DFT-PBE predicts that a neutral Mo-on-Se antisite (site 3 of 7) in W3MoSe7Te (space group Cm) (24-atom cell) has a calculated gap between the highest occupied and lowest unoccupied levels of 0.000 eV.

DFT-r2SCAN predicts that a tantalum dopant on a tungsten site in scheelite strontium tungsten oxide (space group I41/a) (1 in 4) has a net magnetic moment of the simulation cell (spin only) of 1 μB and a maximum site-projected spin moment of 0.204 μB.

r2SCAN+D3(BJ) gives an arsenic dopant on a selenium site in ordered SnS1.5Se0.5 (space group P3m1) (1 in 4) a calculated width of the largest electronic gap close to EF of 0.367 eV and a calculated gap between the highest occupied and lowest unoccupied levels of 0.000 eV.

DFT-r2SCAN gives titanium monoaluminide (space group P4/nmm) a unit-cell edge length a of 2.831 Å, a c-axis lattice parameter of 8.145 Å, a mass per unit volume of 3.807 g/cm^3, an average nearest-neighbor distance of 2.830 Å and a smallest interatomic separation of 2.828 Å. Experiment gives TiAl (P4/mmm) a density of 3.91 g/cm³.

DFT-PBE gives CoZrP2 (space group P4/nmm) a calculated band gap of 0.00 eV.

DFT-PBEsol predicts that the (11-20) InGaSbAs surface (space group R3m) (8.6 Å film) has a calculated band gap of 0.83 eV.

Tersoff (force field) predicts that the (10-10) wurtzite gallium mononitride surface (space group P63mc) (5.5 Å film) has a surface energy of 1.88 J/m^2.

PET-OMat-S (machine-learned potential) predicts that ZrFePdSi2 (space group I-4m2) has an average volume per atom of 14.8 Å^3/atom.

PBE0@PBE gives a nitrogen dopant on an oxygen site (next to 3 Sn) in HfSnO4 (space group P-3m1) (1 in 16) (remark: doubtful) a calculated width of the largest electronic gap close to EF of 3.059 eV.

r2SCAN+D3(BJ) predicts that a sheet of 2H-plumbous iodide (2 layers) has an energy of cleavage of 0.17 J/m^2.

DFT-PBEsol predicts that the (10-10) ZrNbC2 surface (space group R-3m) (3.7 Å film) has an average nearest-neighbor distance of 2.117 Å, a vertical distance between the film's topmost and bottommost nuclei of 2.400 Å and a smallest interatomic separation of 2.048 Å.

DFT-PBE gives the (110) RuRhCo2 surface (space group P4/mmm) (7.4 Å film) a calculated band gap of 0.00 eV.

PBE+D3(BJ) predicts that a sheet of BiSbSe2I2 (space group P21/m) (2 layers) has an energy of cleavage of 0.47 J/m^2.

DFT (LDA) gives PbSn4Se5 (space group I4/mmm) (remark: doubtful: it includes the strain energy of another functional's geometry) a heat of formation of -0.51 eV per atom.

SevenNet-0 (machine-learned potential) predicts that the neutral titanium vacancy (site 1 of 3) in Ba2SrTi3O9 (space group Amm2) (30-atom cell, from the pure elements) has a formation enthalpy of 13.63 eV.

rev-vdW-DF2 predicts that the (0001) Ir2ZnSi2 surface (space group P-3m1) (16.5 Å film) has a calculated band gap of 0.00 eV.

DFT-PBEsol gives the (001) surface of Cs2O (space group Pnnm) (4.2 Å film) an electron affinity of 1.25 eV. In experiments on Cs2O (R-3m), the electron affinity is 0.6 eV.

DFT-PBE predicts that the (11-20) ordered Sn0.25Si0.25Ge0.5 surface (space group R3m) (4.2 Å film, hydrogen-capped) has a slab thickness between the outermost non-H nuclei of 2.171 Å and a d_min (non-H atoms only) of 2.411 Å.

DFT-PBEsol gives Sb substituting for Te (site 1 of 3) in Sn4Ge2Se3Te3 (space group Pm) (1 in 6) a substitutional energy of 0.56 eV.

DFT-PBE predicts that the (100) HfNi2Si2 surface (space group I4/mmm) (7.5 Å film) has an average nearest-neighbor distance of 2.359 Å, a vertical distance between the film's topmost and bottommost nuclei of 6.065 Å and a smallest interatomic separation of 2.233 Å.

DFT-PBEsol predicts that TiMo7N8 (space group P3m1) has a density of states within about 0.4 eV of the Fermi energy of 0.454 states/eV per atom.

PBE+D3(BJ) predicts that alpha-aluminium has a density of states within about 0.2 eV of the Fermi energy of 0.398 states/eV per atom and a Fermi velocity averaged over the Fermi surface of 14.26 10⁵ m/s.

DFT (LDA) gives the (111) surface of Al3Co (space group Pm-3m) (10.8 Å film) a surface energy of 0.99 J/m^2.

DFT-PBEsol gives the (010) surface of ZrMoP2 (space group Imm2) (3.4 Å film) an average nearest-neighbor distance of 2.417 Å, a vertical distance between the film's topmost and bottommost nuclei of 4.821 Å and a smallest interatomic separation of 2.382 Å.

HSEsol gives Na3Cl2I (space group P-3m1) (under +2.4% of biaxial strain in the (0001) plane (on the ordered crystal's own axes)) a calculated width of the largest electronic gap close to EF of 4.035 eV and a calculated gap between the highest occupied and lowest unoccupied levels of 4.035 eV.

DFT (LDA) predicts that a sheet of zirconium silicon telluride (space group P4/nmm) (1 layer) (remark: doubtful) has an E_vac − EF of 4.95 eV.

PET-MAD-S 1.6 (machine-learned potential) gives PbCdSnTe3 (space group P3m1) a C44 of 21.46 GPa, a Poisson's ratio (Voigt–Reuss–Hill average) of 0.323, a longitudinal wave speed cL in a polycrystal of 2.995 km/s, a S-wave velocity of the polycrystalline material of 1.533 km/s and a Debye characteristic temperature from elastic data of 161.4 K.

DFT-PBEsol predicts that SnGe3 (space group P3m1) has a density of states within about 0.2 eV of the Fermi energy of 0.090 states/eV per atom.

DFT-r2SCAN predicts that the (110) B2 YCu surface (9.7 Å film) (remark: doubtful: it includes the strain energy of another functional's geometry) has a surface energy of 1.14 J/m^2.

PET-OMAD-S (machine-learned potential) gives the (010) ZrWGe2Si2 surface (space group Amm2) (4.8 Å film) a surface energy of 1.38 J/m^2.

SevenNet-0 (machine-learned potential) predicts that a neutral interstitial oxygen atom in ordered Ge2.5Si0.5N4 (space group I-4) (28-atom cell, from the pure elements) has a formation enthalpy of 1.31 eV.

DFT-r2SCAN gives the neutral mercury vacancy in KHg2 (space group Imma) (24-atom cell) an average outward movement of the atoms coordinating the defect site of -0.016 Å and a largest displacement magnitude among host-lattice atoms of 0.079 Å.